Calculated properties

1. rutile GeO$_{2}$ in P4$_{2}$/mnm: PBE electron effective mass m* 0.21 mₑ